r²SCAN predicts that KCaAs (P4/nmm, no. 129) has a bulk elastic modulus of 24 GPa.